1. Mn2NiSi in I-4m2, no. 119, (100) surface, 3.6 Å thick film: DFT-PBEsol electron work function 3.98 eV
2. 2H-WTe2 in P6_3/mmc, no. 194, ultrathin sheet, N = 2 layers: rev-vdW-DF2 calculated minimum direct energy gap 1.067 eV
3. Ge3C in P-4m2, no. 115, neutral C on the Ge site (next to 4 Ge), 32 atoms per supercell: DFT-PBE mean outward relaxation of the nearest neighbours around the defect -0.310 Å, largest host-atom relaxation distance 0.314 Å
4. ordered SiAs0.5P0.5, ultrathin sheet: HSEsol calculated energy band gap 2.34 eV
5. ordered Hf0.25Zr0.75O2 in Pmm2, no. 25, neutral O-site vacancy (site 2 of 6), 24-atom cell, chemical potentials of the pure elements: MACE-MPA-0 (machine-learned potential) E_form 5.79 eV
6. B2 RuTi in Pm-3m: DFT (LDA) density of states within about 0.4 eV of the Fermi energy 0.291 states/eV per atom
7. GeBiSbSe4 in R3m, neutral Sb vacancy, 28-atom cell, from the pure elements: DFT (LDA) (remark: doubtful: it includes the strain energy of another functional's geometry) E_form 1.89 eV
8. RuNiSi4 in P4/mmm, no. 123, (101) surface, 9.5 Å thick film: DFT-PBE electron work function 5.03 eV